formula & space group & system & functional & remark & result \\
\hline
palladium silicide & P-62m & hafnium diffusion by exchange with a vacancy, on Pd's site, paired with a vacancy of Pd & PBEsol on r2SCAN geometries & not checked against measurements; activation energies built on it missed their lab check & barrier to migration parallel to the (001) plane 1.60 eV; E$_m$ (3D), upper bound 2.11 eV; maximum saddle-point energy of the dopant-moving jumps, with the lowest dopant–vacancy pair as zero 1.52 eV \\
amorphous InGaZnO$_4$ quenched at 3 K/ps & - & O atom (neighbours Ga at 1.84 Å (which has 4 O), In at 2.16 Å (4 O), In at 2.19 Å (6 O), In at 2.44 Å (6 O); 2.66 Å from the defect) at an O vacancy (charge +2; the missing O was bonded to 2 In, 1 Ga and 1 Zn; nearest metals Zn at 2.3 Å, Ga at 2.3 Å, In at 2.4 Å, In at 2.4 Å and Zn at 3.7 Å) & r²SCAN & not checked against measurements; a learned potential made the glass; without the cell's charged background, about 0.2 eV higher per unit of positive charge; with the core hole its sign may differ & initial-state O 1s binding energy relative to the average for oxygen in the defect-free film 0.40 eV; initial-state O 1s core-level binding energy shift relative to the same atom in the defect-free structure 0.61 eV \\
siloxane-bridged (0001) surface of α-quartz SiO$_2$, initially bare, after substitution of 2 Cl for each of 0.7 O atoms per nm² & - & reaction O(surface) + 2 HCl(g) → 2 Cl(surface) + H2O(g), 1.44 nm² cell & rev-vdW-DF2//r2SCAN+rVV10 & not checked against measurements; a rebuilt layer, which a real surface needn't reach & ΔE$_r$ averaged over coverage from 0 to this value -0.18 eV \\
*BH$_2$N(C(CH$_3$)(NCH$_3$))(CH$_3$) → *Me-amd + *BH$_2$ over Ni(111) & - & Me-amd: N,N'-dimethylacetamidinate & r2SCAN+rVV10//rev-vdW-DF2 & the same calculation in rev-vdW-DF2 missed its lab check; a lower, chelated state may have been missed & transition-state energy relative to the adsorbed reactant 0.93 eV \\
Ga$_2$O$_3$ (amorphous) & - & Ga atom (bonded to 4 O at 1.80 to 1.89 Å) (the lower in coupling of 2 such), defect-free, quenched sample 7 & LAK on r2SCAN geometries & such values missed their lab check; a learned potential made the glass & nuclear quadrupole coupling constant C_Q of ⁷¹Ga -17.2 MHz \\
polar orthorhombic (Pca21) ZrO2 with V on 6.25% of the cation sites and N on 3.12% of the anion sites & - & stress-free, one quasi-random Zr30V2O62N2 cell & r2SCAN+rVV10 & - & average Born effective charge of V 4.75 e; average Born effective charge of Zr 5.41 e; average Born effective charge of O -2.70 e; average Born effective charge of N -2.31 e \\
vapor-phase conversion of TiBr$_4$ to Ti(CH$_3$C(O)O)Br$_3$ by protonolysis with CH$_3$C(O)OH (byproduct HBr) & - & - & transition-state theory with Eckart tunneling on PW6B95-D3(BJ)//ωB97X-D3(BJ) & the same calculation in ωB97M-V missed its lab check on rates & log10 of the bimolecular rate constant in cm³/(molecule·s) at 100 °C (high-pressure limit) -15.9; log10 of the bimolecular rate constant in cm³/(molecule·s) at 200 °C (high-pressure limit) -15.5; log10 of the bimolecular rate constant in cm³/(molecule·s) at 300 °C (high-pressure limit) -15.2; log10 of the bimolecular rate constant in cm³/(molecule·s) at 400 °C (high-pressure limit) -15.0 \\
Si dangling bond (backed by two C and one O) with added H near the interface of SiO2 on 3C-SiC(001) & - & 0.7 Å into the 3C-SiC from interface 1 & HSE06 & one site in one model; shallow levels aren't counted; a lower structure may be missing & stable charge across the gap of 3C-SiC 0.00 e \\
GaN(10-10) + 8.1 Cl/nm² (adsorbed on the bare surface) & - & removal of one surface atom as GaCl3(g), 0.99 nm² cell & rev-vdW-DF2//r2SCAN+rVV10 & not checked against measurements; a rebuilt layer, which a real surface needn't reach; an upper bound & ΔE$_{removal}$ at the most favorable site found, with any ligands drawn from the surface 2.67 eV \\
homogeneous gas-phase protolytic reaction between BClI$_2$ and HI producing BI$_3$ and HCl & - & - & ωB97X-D3(BJ) & - & Δ‡S at 298 K and 1 bar (singlet PES, referenced to separated reactants) -146.6 J/(mol K); ZPVE term in the enthalpy barrier for the singlet channel with respect to infinitely separated reactants -3.6 kJ/mol \\
aqueous acid attack by H$_3$O⁺ on cluster-modeled ScN (Sc(OH)$_2$(H$_2$O)-NHSc(OH)$_2$(H$_2$O)) with hydrolytic Sc-N bond rupture & - & 3 further explicit waters, etchant at 1 mol/L, hydrolysis & LC-ωPBE-D3(BJ)/SMD//B3LYP-D4 & this method missed its lab check; the change with temperature is unreliable; the metal has fewer neighbors than in many solids, so may react far more easily than its film; the metal may hold too few waters; ωB97M-V's barriers on metals are below measured ones; forms with a further bridge, which can be much lower, were left out & log10 of the pseudo-first-order Eyring rate constant per bond in s⁻¹ at 80 °C and 1 mol/L etchant 4.7; log10 of the pseudo-first-order Eyring rate constant per bond in s⁻¹ at 160 °C and 1 mol/L etchant 6.0 \\
monoclinic zirconia & P2$_1$/c & (Cl$_\text{O}$ + H$_\text{i}$) complex, charge -1, spin 1/2, on the O site with 3 Zr at a mean 2.09 Å, about C1 symmetry, nucleus: O with 4 Zr at 2.14 to 2.23 Å, 2.17 Å from the atom with the most spin & r2SCAN on HSE06 geometries & - & oxygen-17 quadrupole coupling constant (QCC) -0.86 MHz; atomic spin population (Voronoi partitioning) 0.032 electrons \\
rutile germanium dioxide & - & (F$_\text{O}$ + Vac$_\text{O}$) complex, charge 0, spin 1/2, about C2v symmetry, nucleus: F with 1 Ge at 1.82 Å, part of the defect, 2.18 Å from the atom with the most spin & HSE06 & in a test radical the isotropic part was over 25% off the all-electron value & smallest-magnitude principal value of the ¹⁹F hyperfine tensor -79.8 MHz; intermediate-magnitude principal value of the ¹⁹F hyperfine tensor -82.0 MHz; largest-magnitude principal value of the ¹⁹F hyperfine tensor 91.9 MHz; core-polarisation correction to a$_{iso}$(¹⁹F) -39.0 MHz \\
V_O–N complex near the Ge(001)/Al$_2$O$_3$ interface & - & 0.4 Å into the amorphous Al2O3 from interface 1, the upper (001) face of Ge against Al2O3 & HISS & one site in one model; shallow levels aren't counted & q(E$_F$ = E$_{VBM}$), Ge 1 e; most stable charge state for a Fermi level at the Ge conduction-band edge -1 e \\
hydroxylated α-Al2O3(0001), with 15.3 bridging OH per nm² & - & Ga atom (bonded to 3 Br, and to O of the surface) of intact adsorbed GaBr3, coverage 0.73 per nm² & r2SCAN+rVV10 & - & shortest Ga–Br bond 2.32 Å; length of the longest gallium–bromine bond 2.34 Å; Ga(adsorbate)-O(surface) bond distance 1.92 Å; z coordinate relative to the highest non-hydrogen atom of the slab without adsorbate 2.2 Å \\
Sn(CH$_3$)$_2$(OH)-OSn(OH)$_2$CH$_3$ cluster (model of a Sn-oxo resist) undergoing Sn-O bond cleavage by HF$_2$⁻ in aqueous solution & - & 3 further explicit waters, etchant at 1 mol/L, a path on which the metal first binds the new group & LC-ωPBE-D3(BJ)/SMD//B3LYP-D4 & this method missed its lab check; no saddle was found, so a constrained structure stands in for it; includes the metal's uptake of water; the metal may hold too few waters; forms with a further bridge, which can be much lower, were left out & ΔG of TS2 vs. separated reactants (Sn–F formation, 25 °C) -2.6 kJ/mol; G$_{rel}$ of the 4th TS (Sn–O bond-breaking step, 25 °C, separated reactants as reference) -0.4 kJ/mol \\